Calculated properties

DFT-r2SCAN gives V4InC2P in P-6m2 a formation energy per atom of -0.63 eV per atom.
DFT-r2SCAN gives ScHf2Rh3 in P4/mmm a hyperbolic bandwidth of 0.00 eV and a mean imaginary dielectric constant ε₂ due to interband transitions at wavelengths of 800 to 2500 nm of 17.
r2SCAN+U gives Rb2KUBr6 in C2/m a magnetic moment at the U site of 2.78 μB.
DFT-r2SCAN gives SrMg4Ir2 in P42/mnm a Mg quadrupolar coupling constant C_Q (absolute value) of 9.29 MHz and a highest nuclear quadrupole resonance frequency of magnesium of 2.72 MHz.